Simulation summary

## BaMgZnGa2 (F222)
r2SCAN+D3(BJ) results
density of states within about 0.4 eV of the Fermi energy: 0.467 states/eV per atom

## In6BiSbTe4 (C2/m)
HSEsol results
density of states within about 0.4 eV of the Fermi energy: 0.274 states/eV per atom

## Pb3Si4 (R-3m), on the lattice of Sn3Si4
optPBE-vdW results
density of states within about 0.4 eV of the Fermi energy: 0.128 states/eV per atom

## TaSi7C2Ge6 (Imm2)
TPSS results
density of states within about 0.4 eV of the Fermi energy: 0.230 states/eV per atom

## MgSn2O3 (Pmm2), on the lattice of MgZn2O3
PBEsol results
density of states within about 0.4 eV of the Fermi energy: 0.193 states/eV per atom

## Zr2Ti3VC6 (P4/mmm)
r2SCAN results
density of states within about 0.4 eV of the Fermi energy: 0.271 states/eV per atom

## 1T-VSe2 (P-3m1)
rVV10 results
density of states within about 0.4 eV of the Fermi energy: 0.711 states/eV per atom
degree of spin polarisation around EF: 26.33 %
frequency of the highest optical mode at Γ in the computed cell: 309.1 cm⁻¹
maximum local spin moment: 0.809 μB

## titanium trialuminide (I4/mmm), on the lattice of CrAl3
r2SCAN results
density of states within about 0.4 eV of the Fermi energy: 0.485 states/eV per atom
frequency of the highest optical mode at Γ in the computed cell: 401.9 cm⁻¹

## Mg6NiPtPd4 (I4/mmm), -0.8% uniaxial strain along [001]
PBEsol results
density of states within about 0.4 eV of the Fermi energy: 0.307 states/eV per atom
energy difference ΔE with respect to the unstrained lattice: 0.206 meV atom⁻¹
applied uniaxial stress (σ > 0 for tension): -0.495 GPa

## oP10-iron tetraboride
SOGGA results
density of states within about 0.4 eV of the Fermi energy: 0.349 states/eV per atom

## Pd6Au2CdAg3 (I4mm)
AM05 results
density of states within about 0.4 eV of the Fermi energy: 0.587 states/eV per atom

## Hf2RuZn (P4/mmm)
OFR2 results
density of states within about 0.4 eV of the Fermi energy: 0.434 states/eV per atom